First-principles data

crystal  symmetry  case  method  remark  result
InSb3O6  P21/c  gap: own, wavelength: 193, period: 100, width: 30, height: 150  Meep, on r²SCAN+rVV10  a lower bound  wire-grid polarizer extinction ratio at 193 nm 64.4 dB
TlCl  Cmmm  -  Meep, on r²SCAN with the gap of HSE06  -  wire-grid polarizer extinction ratio at 193 nm 31.7 dB; wire-grid polarizer transmittance at 193 nm 27 %
orthorhombic AlGaI<sub>4</sub>  Pnna  -  Meep, on r²SCAN with the gap of HSE06  -  wire-grid polarizer extinction ratio at 193 nm 40.8 dB; wire-grid polarizer transmittance at 193 nm 29 %
Y4Mg3Ag10  Cmce  -  Meep, on r²SCAN  -  wire-grid polarizer extinction ratio at 193 nm 10.2 dB; wire-grid polarizer transmittance at 193 nm 24 %